[MACE-MPA-0 (machine-learned potential)] trigonal silver copper antimonide (AgCu₂Sb) (space group P3m1), +1.5% uniaxial strain along [11-20]: strain energy Es = -6.005 meV/atom, tension-positive uniaxial stress = 0.093 GPa
[PET-OMat-S (machine-learned potential)] cubic BaSnO3 (space group Pm-3m), -1.5% uniaxial strain along [110]: strain energy Es = 2.315 meV/atom, tension-positive uniaxial stress = -3.363 GPa
[SevenNet-0 (machine-learned potential)] hexagonal Ti₂Mo₂C₃Si (space group P6₃/mmc), -2.4% biaxial strain in the (0001) plane: strain energy Es = 9.550 meV/atom, average in-plane normal stress (+ tensile, − compressive) = -5.376 GPa
[PBE] beta-Sn3N4 (space group P63/m), -3% biaxial strain in the (0001) plane, other dimensions held: strain energy Es = 24.10 meV/atom, average in-plane normal stress (+ tensile, − compressive) = -7.787 GPa
[SevenNet-l3i5 (machine-learned potential)] orthorhombic niobium zirconium oxide (Nb₂ZrO₆) (space group Immm), -2.25% biaxial strain in the (001) plane: strain energy Es = 10.11 meV/atom, average in-plane normal stress (+ tensile, − compressive) = -6.821 GPa
[Stillinger-Weber (force field)] orthorhombic Zn₇SSe₆ (space group Imm2), +2.4% uniaxial strain along [100], other dimensions held: strain energy Es = 4.235 meV/atom, tension-positive uniaxial stress = 2.573 GPa
[PBE+D3(BJ)] Ga2TeSe (space group R3m), -1.5% biaxial strain in the (0001) plane, other dimensions held: strain energy Es = 4.397 meV/atom, average in-plane normal stress (+ tensile, − compressive) = -1.640 GPa
[PET-OMat-S (machine-learned potential)] karelianite (divanadium trioxide), +2% uniaxial strain along [1-100]: strain energy Es = 2.384 meV/atom, tension-positive uniaxial stress = 3.533 GPa
[r²SCAN+D3(BJ)-ATM] In5PAs4 (space group I-4), +2% biaxial strain in the (001) plane: strain energy Es = 5.412 meV/atom, average in-plane normal stress (+ tensile, − compressive) = 1.540 GPa
[LDA] orthorhombic strontium tantalum niobium oxide (SrTaNb₂O₆) (space group Amm2), +1.6% uniaxial strain along [001], other dimensions held (remark: doubtful): strain energy Es = 3.023 meV/atom
[PET-MAD-S 1.6 (machine-learned potential)] klockmannite CuSe (space group P63/mmc), +1% biaxial strain in the (0001) plane: strain energy Es = 2.259 meV/atom, average in-plane normal stress (+ tensile, − compressive) = 1.780 GPa
[GFN1-xTB (tight binding)] rhombohedral Co₄GeSi₃ (space group R3), +1.2% shear strain between [0001] and [11-20]: strain energy Es = 0.433 meV/atom, σ_shear = 0.989 GPa
[WC] InGaTe2 (space group I222), +2% biaxial strain in the (100) plane: strain energy Es = 3.864 meV/atom, average in-plane normal stress (+ tensile, − compressive) = 1.001 GPa
[PBEsol] rhombohedral CdHgSeTe (space group R3m), +1% uniaxial strain along [0001], other dimensions held: strain energy Es = 0.613 meV/atom, tension-positive uniaxial stress = 0.738 GPa
[GFN1-xTB (tight binding)] Ni4GeSi3 (space group Pm), +2% biaxial strain in the (001) plane (remark: doubtful: it relaxed to a cell whose proportions differ from the given one's by over 8%): strain energy Es = 3.731 meV/atom, average in-plane normal stress (+ tensile, − compressive) = 2.255 GPa
[MACE-MPA-0 (machine-learned potential)] Ba2Sr2Sn3Si5 (space group Cm), -2% biaxial strain in the (001) plane: strain energy Es = 8.808 meV/atom, average in-plane normal stress (+ tensile, − compressive) = -2.606 GPa
[PBEsol] tetragonal La-Y-Pt-Ga compound LaYPt₄Ga₄ (space group P4mm), +2% biaxial strain in the (001) plane, other dimensions held: strain energy Es = 12.45 meV/atom, average in-plane normal stress (+ tensile, − compressive) = 4.734 GPa
[PET-MAD-S 1.6 (machine-learned potential)] tetragonal Pt-Ni-Al compound PtNi₃Al₄ (space group P4/mmm), +5.4% shear strain between [001] and [110]: strain energy Es = 12.48 meV/atom, σ_shear = 5.956 GPa
[rigid-ion Morse (force field)] tetragonal barium zirconium oxide (space group I4/mcm), -0.5% uniaxial strain along [001] (remark: doubtful): strain energy Es = 0.407 meV/atom, tension-positive uniaxial stress = -1.780 GPa
[vdW-DF-cx] cubic lead metagermanate (space group Pm3̄m), -2% uniaxial strain along [001]: strain energy Es = 3.164 meV/atom, tension-positive uniaxial stress = -4.352 GPa
[PET-OMAD-S+D3(BJ) (machine-learned potential)] GaAlAs2 (space group P3m1), +0.75% biaxial strain in the (0001) plane: strain energy Es = 1.201 meV/atom, average in-plane normal stress (+ tensile, − compressive) = 1.140 GPa
[PET-OMat-S (machine-learned potential)] tetragonal Mn-Co-Ni compound MnCo₄Ni₃ (space group P4̄m2), +3% biaxial strain in the (100) plane, other dimensions held: strain energy Es = 22.26 meV/atom, average in-plane normal stress (+ tensile, − compressive) = 10.10 GPa
[PET-MAD-S 1.6 (machine-learned potential)] rhombohedral gallium aluminum antimonide (Ga₃Al₂Sb₅) (space group R3m), +1.5% biaxial strain in the (0001) plane: strain energy Es = 4.239 meV/atom, average in-plane normal stress (+ tensile, − compressive) = 1.549 GPa
[MACE-MPA-0 (machine-learned potential)] orthorhombic Ru-Co-Ni-Al compound Ru₄CoNiAl₆ (space group Cmmm), -1% biaxial strain in the (001) plane: strain energy Es = 2.873 meV/atom, average in-plane normal stress (+ tensile, − compressive) = -3.546 GPa